{"formula": "second transition state in the aqueous cleavage of the Sn-O bond of Sn(OH)3-OIn(OH)2(H2O) (a cluster model of an oxide of In, Ga, Zn or Sn, such as IGZO or ITO) by H3PO4", "case": "3 further explicit waters, etchant at 1 mol/L, a path on which the metal first binds the new group; at this point: H transfer", "xc": "ωB97M-V/SMD//B3LYP-D4", "Sn-O Wiberg bond order (bond to the leaving group)": 0.24, "intrinsic atomic orbital partial charge on the central tin atom [e]": 1.94, "IAO partial charge of the leaving oxygen atom [e]": -0.74}
{"formula": "the first transition state in the aqueous cleavage of the Sn-O bond of Sn(CH3)(OH)2-OSn(OH)2CH3 (a cluster model of a tin-oxo resist) by two HF", "case": "3 further explicit waters, etchant at 1 mol/L, its parts already together, a path on which the metal first binds the new group; at this point: Sn-F forms and H transfer", "xc": "ωB97M-V/SMD//B3LYP-D4", "Sn-O Wiberg bond order (bond to the leaving group)": 0.44, "intrinsic atomic orbital partial charge on the central tin atom [e]": 1.84, "IAO partial charge of the leaving oxygen atom [e]": -0.87, "Wiberg bond index (WBI) for the incipient Sn–F bond": 0.09}